Computed values

A neutral missing Ge atom (V$_{Ge}$) (site 1 of 2) in CuGaGe$_{2}$O$_{6}$ (space group R3) (40 atoms per supercell, pure elements as reference) was studied in DFT-r2SCAN (remark: doubtful: it includes the strain energy of another functional's geometry), where its E$_{form}$ equals 1.86 eV.

A neutral O monovacancy (next to 1 Nb, 1 Ti and 1 W) in niobium tungsten titanium oxide NbWTi2O8 (space group Cmmm, no. 65) (24-atom host supercell) was studied in DFT-PBEsol, where its electronic density of states near the Fermi level (within about 0.4 eV) equals 0.409 states/eV per atom.

Within PET-OMat-S (machine-learned potential), the ordered Hf$_{0.75}$Zr$_{0.25}$N(100) surface (space group Imm2) (7.8 Å thick) is found to have a surface energy σ of 1.93 J/m².

A slab model of the (001) surface of HfTa$_{2}$C$_{3}$ (~10 Å thick ({110} of the parent cubic lattice)) was studied in DFT-r2SCAN, where its electron work function equals 4.30 eV.

Within DFT-PBE, the TiPtSi$_{2}$(100) surface (space group Pmn2$_{1}$) (8.1 Å thick) is found to have a nearest-neighbor distance averaged over all atoms of 2.514 Å, a separation of the film's two opposite outermost atomic planes of 6.278 Å and a shortest nearest-neighbor distance of 2.464 Å.

Within PET-OMat-S (machine-learned potential), a neutral missing Mg atom (V$_{Mg}$) (5-fold site) in ordered Mg$_{0.625}$Hg$_{0.375}$ (space group P6$_{3}$/mcm) (Mg-rich environment, 32 atoms per supercell) is found to have an E$_{form}$ of 0.90 eV.

Within rev-vdW-DF2, Si3Ge (space group P3m1) is found to have a theoretical electronic band gap of 0.46 eV.

Within DFT-PBEsol, a neutral missing C atom (V$_{C}$) (site 4 of 5) in ordered Sn$_{0.2}$Si$_{0.8}$C (space group R3m) (40 atoms per supercell) (remark: doubtful: the moment doesn't fit the electron count, so bands are partly filled on this k-mesh) is found to have a total spin magnetic moment of the cell of 1.122 μ_B and a highest spin moment of any atom of 0.183 μ_B.

A neutral C interstitial (C$_{i}$) in CuAl$_{7}$ (space group P2/m) (Al-rich environment, 32 atoms per supercell) was studied in PW91 (remark: doubtful: it includes the strain energy of another functional's geometry), where its E$_{form}$ equals 1.47 eV.

ordered Ge$_{1.5}$SnSi$_{0.5}$N$_{4}$ (space group Pm) was studied in HSE06@PBE, where its theoretical electronic band gap equals 2.56 eV.

A neutral missing Ge atom (V$_{Ge}$) (site 2 of 2) in Si$_{3}$CGe$_{2}$ (space group P3m1) (24 atoms per supercell) was studied in SCAN, where its electronic density of states near the Fermi level (within about 0.4 eV) equals 0.217 states/eV per atom.

Within DFT-PBE, the TaRe$_{2}$(110) surface (space group I4/mmm) (8.9 Å thick) is found to have an electronic density of states near the Fermi level (within about 0.2 eV) of 0.798 states/eV per atom.

Within optB88-vdW, the barium pernitride(010) surface (space group C2/c) (6.5 Å thick) is found to have a surface energy σ of 0.83 J/m².

the Ni$_{3}$Sn(0001) surface (space group P6$_{3}$/mmc) (6.3 Å thick) was studied in DFT (LDA) (remark: doubtful), where its electronic density of states near the Fermi level (within about 0.2 eV) equals 1.034 states/eV per atom.

Within DFT-PBE, the ordered Hf$_{0.5}$Zr$_{0.5}$C(10$\bar{1}$0) surface (space group R$\bar{3}$m) (3.8 Å thick) is found to have a CBM depth below vacuum of 2.93 eV.

Within revPBE, a neutral missing Mo atom (V$_{Mo}$) (site 1 of 2) in MoSi$_{2}$C$_{3}$ (space group P3m1) (48 atoms per supercell, pure elements as reference) (remark: doubtful: it includes the strain energy of another functional's geometry) is found to have an E$_{form}$ of 3.30 eV.